Ag2ZnSnS2Te2 [Fmm2], neutral Ag vacancy, 32-atom cell, from the pure elements
functional: r²SCAN
formation energy: 0.17 eV

LiVF6 [C2/m, #12], neutral missing lithium atom, relative to the pure elements, supercell of 32 atoms
functional: r²SCAN
formation energy: 8.22 eV

MnPdP [P31m], neutral P vacancy (3-fold site), 27-atom cell, from the pure elements
functional: HSE
remark: doubtful: it includes the strain energy of another functional's geometry
formation energy: 0.07 eV

CaF2 [P-62m, #189], neutral missing fluorine atom (4-fold site), Ca-rich environment, 54 atoms per supercell
functional: r2SCAN+D3(BJ)-ATM
remark: doubtful: it includes the strain energy of another functional's geometry
formation energy: 0.80 eV

Ti2IrRh9 [P4/mmm, #123], neutral rhodium antisite on the iridium site, relative to the pure elements, supercell of 48 atoms
functional: OFR2
remark: doubtful: it includes the strain energy of another functional's geometry
formation energy: 0.06 eV

GaAlAs2 [P3m1], neutral Al vacancy (site 3 of 3), 36-atom cell, from the pure elements
functional: r²SCAN
remark: doubtful
formation energy: 4.44 eV

CdSnSiO5 [C2/c, #15], neutral silicon antisite on the tin site, relative to the pure elements, supercell of 48 atoms
functional: HSE
formation energy: -2.33 eV

ZrZnGa2 [P4/mmm], neutral Zr vacancy, 32-atom cell, from the pure elements
functional: GGA-PBEsol
remark: doubtful
formation energy: 2.62 eV

Ba2Cu2SSe2 [C2/m, #12], neutral selenium antisite on the sulfur site, relative to the pure elements, supercell of 28 atoms
functional: PBEsol+D3(BJ)
remark: doubtful: it includes the strain energy of another functional's geometry
formation energy: 0.65 eV

Sn3Ge9Si2 [P1, #1], neutral missing germanium atom (site 4 of 9), relative to the pure elements, supercell of 28 atoms
functional: rev-vdW-DF2
remark: doubtful: it includes the strain energy of another functional's geometry
formation energy: 1.37 eV

Ba3Ti2MnO9 [P-3m1, #164], neutral lithium at an interstitial site, relative to the pure elements, supercell of 45 atoms
functional: r2SCAN+rVV10
formation energy: 0.10 eV

PdTa2Te6 [C2/m, #12], neutral missing tantalum atom, relative to the pure elements, supercell of 27 atoms
functional: r2SCAN+SOC
remark: doubtful: it includes the strain energy of another functional's geometry
formation energy: 3.02 eV

InGa6AlN8 [P3m1, #156], neutral nitrogen self-interstitial, relative to the pure elements, supercell of 48 atoms
functional: r2SCAN+D3(BJ)-ATM
formation energy: 4.16 eV

Ca2AuCuP2 [P-6m2], neutral P vacancy (next to 3 Cu), 24-atom cell, from the pure elements
functional: GGA-PBEsol
formation energy: 3.72 eV

Ga3Al3P4As2 [Cm, #8], neutral missing phosphorus atom (site 2 of 4), relative to the pure elements, supercell of 36 atoms
functional: LDA
remark: doubtful: it includes the strain energy of another functional's geometry
formation energy: 3.99 eV

CaPt2AlSi [P4/nmm], neutral Pt vacancy (4-fold site), 30-atom cell, from the pure elements
functional: HSE
remark: doubtful: it includes the strain energy of another functional's geometry
formation energy: 2.04 eV

InAl5P4Sb2 [P3m1, #156], neutral indium antisite on the phosphorus site (site 4 of 4), relative to the pure elements, supercell of 48 atoms
functional: r2SCAN+SOC
remark: doubtful: it includes the strain energy of another functional's geometry
formation energy: 3.21 eV

Nb2W3Mo2 [R-3m, #166], neutral tungsten antisite on the niobium site, relative to the pure elements, supercell of 28 atoms
functional: SevenNet-0 (machine-learned potential)
formation energy: 0.51 eV

MgZn6Se7 [R3m, #160], neutral missing zinc atom (site 3 of 6), relative to the pure elements, supercell of 42 atoms
functional: HSE
remark: doubtful: it includes the strain energy of another functional's geometry
formation energy: 4.63 eV

FePtNi2 [P4/mmm, #123], neutral iron antisite on the nickel site, relative to the pure elements, supercell of 32 atoms
functional: BEEF-vdW
remark: doubtful: it includes the strain energy of another functional's geometry
formation energy: 0.10 eV

YAgSnTe3 [P21/m, #11], neutral missing silver atom, relative to the pure elements, supercell of 24 atoms
functional: r²SCAN
formation energy: 0.75 eV

CaCr2HfO6 [R3, #146], neutral missing chromium atom (site 2 of 2), relative to the pure elements, supercell of 40 atoms
functional: r²SCAN
remark: doubtful
formation energy: 5.77 eV

Cs5Nb2S4Br9 [Immm, #71], neutral missing niobium atom, relative to the pure elements, supercell of 40 atoms
functional: vdW-DF2
remark: doubtful: it includes the strain energy of another functional's geometry
formation energy: 5.26 eV

Ca4HfNb3N8 [R-3m, #166], neutral missing niobium atom, relative to the pure elements, supercell of 32 atoms
functional: GGA-PBEsol
remark: doubtful: this method may have relaxed the cell to another structure than the given one
formation energy: 6.64 eV

La3ScO6 [Amm2], neutral La vacancy (site 2 of 2), 30-atom cell, from the pure elements
functional: AM05
remark: doubtful: it includes the strain energy of another functional's geometry
formation energy: 12.98 eV

Sn3Ge5Se3Te5 [Pm, #6], neutral missing tellurium atom (site 5 of 5), relative to the pure elements, supercell of 32 atoms
functional: PET-OMAD-S (machine-learned potential)
formation energy: 1.23 eV

Ga2Al2AsSb3 [Pm, #6], neutral antimony antisite on the arsenic site (next to 1 Al and 3 Ga), relative to the pure elements, supercell of 32 atoms
functional: GGA-PBEsol
formation energy: 0.34 eV

Ca3Ru4Ge4 [I-43m, #217], neutral germanium antisite on the calcium site, relative to the pure elements, supercell of 44 atoms
functional: GGA-PBEsol
formation energy: 2.22 eV

RbCu2Br3 [Cmcm], neutral Cu interstitial, 24-atom cell, from the pure elements
functional: r2SCAN+D3(BJ)
remark: doubtful: it includes the strain energy of another functional's geometry
formation energy: 2.39 eV

AuCu3Zn4 [P4/mmm], neutral Au vacancy, 32-atom cell, from the pure elements
functional: r2SCAN+SOC
remark: doubtful: it includes the strain energy of another functional's geometry
formation energy: 1.14 eV

Ag9In2Ga [P4/mmm], neutral He interstitial, 24-atom cell, from the pure elements
functional: r²SCAN
formation energy: 2.85 eV

CrRh2Co [I4/mmm, #139], neutral carbon at an interstitial site, relative to the pure elements, supercell of 32 atoms
functional: SevenNet-0 (machine-learned potential)
formation energy: 0.16 eV